Simulation summary

3C-SiC (F-43m), Fe on Si's site, 3C polytype, charge +2, spin 1, about Td symmetry, nucleus: C with 1 Fe at 1.91 Å and 3 Si at 1.92 Å, 1.91 Å from the atom with the most spin, mean of 4 alike by r2SCAN on HSE06 geometries (remark: may be spin-contaminated; in a test radical the isotropic part was over 25% off the all-electron value) → isotropic ¹³C hyperfine coupling a -9.73 MHz, axial ¹³C hyperfine coupling b (A∥ = a + 2b) -3.36 MHz
diamond (carbon), Pd at a substitutional site, charge +1, spin 1/2, about C3v symmetry, nucleus: C with 4 C at 1.52 to 1.55 Å, 2.25 Å from the atom with the most spin, mean of 3 alike by r2SCAN on HSE06 geometries (remark: in a test radical the isotropic part was over 25% off the all-electron value) → isotropic ¹³C hyperfine coupling a 40.8 MHz, axial ¹³C hyperfine coupling b (A∥ = a + 2b) 4.38 MHz
α-Al2O3 (R-3c), C on O's site next to Mg on Al's site, charge 0, spin 1/2, about C1 symmetry, nucleus: C with 1 O at 1.57 Å and 3 Al at 1.94 to 2.05 Å, part of the defect and with the most spin by r2SCAN on HSE06 geometries (remark: in a test radical the isotropic part was over 25% off the all-electron value) → isotropic ¹³C hyperfine coupling a 130 MHz, axial ¹³C hyperfine coupling b (A∥ = a + 2b) 75.2 MHz